Calculated properties

Ba in 10 nm of Al9Ga11In16N36 was studied in drift-diffusion with HSE06 capture coefficients and radiative matrix elements, where its decimal logarithm of the internal quantum efficiency at 10 amperes per square centimetre equals -0.000109 %. the Ba-doped Ga$_{25}$In$_{11}$N$_{36}$ layer with a thickness of 30 nm was studied in drift-diffusion with HSE06 capture coefficients and radiative matrix elements, where its decimal logarithm of the internal quantum efficiency at 10 amperes per square centimetre equals 1.47 %. Within drift-diffusion with HSE06 capture coefficients and radiative matrix elements, the Be-doped Ga$_{23}$In$_{13}$N$_{36}$ layer with a thickness of 4 nm is found to have a decimal logarithm of the internal quantum efficiency at 10 amperes per square centimetre of -0.309 %. Within drift-diffusion with HSE06 capture coefficients and radiative matrix elements, Ca in 10 nm of Ga28In8N36 is found to have a decimal logarithm of the internal quantum efficiency at 10 amperes per square centimetre of 1.93 %. Within drift-diffusion with HSE06 capture coefficients and radiative matrix elements, the 4 nm Ga$_{24}$In$_{12}$N$_{36}$ film with Li–O defect complexes is found to have a decimal logarithm of the internal quantum efficiency at 10 amperes per square centimetre of 1.78 %. the 4 nm Ga$_{28}$In$_{8}$N$_{36}$ film with Hg–O defect complexes was studied in VASP (HSE06 on PBE+U geometries), where its decimal logarithm of the internal quantum efficiency at 10 amperes per square centimetre equals 1.90 %.